| Crystal | Space group | System | measured | Theory | Remark | Vacuum work function [eV] |
|---|---|---|---|---|---|---|
| BaCuAlSi2 | I-4m2 | (100) surface, 4.3 Å film | - | optB86b-vdW | - | 3.24 |
| Y6PdBi2 | P-62m | (10-10) surface, 21.7 Å film | - | r2SCAN+D3(BJ)-ATM | - | 3.05 |
| Hf2VS4Te2 | - | N substitutional on S (next to 1 Hf and 2 V) in a sheet, 1 out of 12 | - | DFT-r2SCAN | doubtful | 5.70 |
| CaIr2B2(0 1 0) slab | Fddd | 4.6 Å slab | - | DFT-r2SCAN | - | 4.32 |
| V2Ru | Cmcm | (001) surface, 6.3 Å film | - | DFT-PBEsol | - | 4.78 |
| Sr2NiCu3Si2(11-20) slab | P3m1 | 4.1 Å slab | - | r2SCAN+rVV10 | - | 3.40 |
| TiRh | - | (001) film, about 8 Å thick, with Ir for the outermost Rh | - | DFT (LDA) | - | 4.22 |
| Ca3Pd4Sn2 | C2/m | (010) surface, 4.5 Å film | - | DFT-r2SCAN | - | 2.69 |
| SmRhO3(0 0 1) slab | Pnma | 8.0 Å slab | - | DFT-PBEsol | - | 4.36 |
| NbPdSi(10-10) slab | P-62m | 9.2 Å slab | - | DFT-PBEsol | - | 4.51 |
| NbWO4 | I41md | (110) surface, 9.8 Å film | - | v2-sregTM | - | 5.05 |
| ordered W0.5Mo0.5S0.5Se1.5 | - | In substitutional on W in a sheet, 1 out of 6 | - | DFT-PBEsol | doubtful | 5.36 |
| TaPd8 | I4/mmm | (100) surface, 16.5 Å film | - | v2-sregTM | - | 4.74 |
| HfTiInN(10-10) slab | P-3m1 | 8.2 Å slab | - | DFT-HSE06 | - | 3.81 |
| ZrMnPt2(1 0 0) slab | I4/mmm | 8.0 Å slab | - | DFT-r2SCAN | - | 4.14 |
| Ti4GaGeN2(11-20) slab | P-6m2 | 7.5 Å slab | - | DFT-r2SCAN | - | 3.44 |
| Nb5Ru3(1 1 0) slab | P4/mmm | 11.2 Å slab | - | DFT-PBEsol | - | 4.36 |
| Ca4Rh2Zn3(1 0 0) slab | C2/m | 14.5 Å slab | - | SG4 | - | 2.40 |
| Sc2HfNiCu2Al3(0 1 0) slab | Amm2 | 12.0 Å slab | - | DFT-PBEsol | - | 3.60 |
| Co6BSn2 | Fm-3m | (111) surface, 4.3 Å film | - | DFT-HSE06 | - | 4.38 |
| La3RhAl3Sn2(10-10) slab | P-62m | 12.9 Å slab | - | DFT-HSE06 | - | 3.02 |
| Nb2Co2In(1 0 1) slab | P4/mbm | 4.2 Å slab | - | DFT-HSE06 | - | 3.56 |
| Co2Ni8Zn(1 0 0) slab | C2/m | 18.2 Å slab | - | DFT-HSE06 | doubtful: the run may have ended in a false, metastable or unconverged electronic or spin state | 4.20 |
| Y3PTe2 | - | (10-10) film, about 11 Å thick (on the ordered crystal's own axes), with S for the outermost Te | - | DFT-r2SCAN | - | 3.25 |
| Pt3Pd7 | C2/m | (100) surface, 13.7 Å film | - | DFT-HSE06 | - | 5.03 |
| Sc3Rh2Pt(1 0 1) slab | P4/mmm | 9.1 Å slab | - | HSE12 | - | 3.17 |
| Ti4SnC2P | P-6m2 | (11-20) surface, 6.3 Å film | - | DFT-r2SCAN | - | 3.74 |
| fcc Ni(1 1 1) slab | - | 10.0 Å slab | work function 5.3 eV ((111) face) | DFT-r2SCAN | - | 4.88 |
| Ti3Ir2Pt(1 1 0) slab | P4/mmm | 8.1 Å slab | - | DFT-r2SCAN | - | 4.27 |
| anti-ThCr2Si2-type Gd2BiO2(1 0 0) slab | - | 7.7 Å slab | - | DFT-PBEsol | doubtful | 3.18 |
| SrPd2Al | Pmmn | (010) surface, 6.9 Å film | - | mBEEF | - | 3.56 |
| TiV3C2P2(11-20) slab | P3m1 | 4.6 Å slab | - | DFT-HSE06 | - | 4.47 |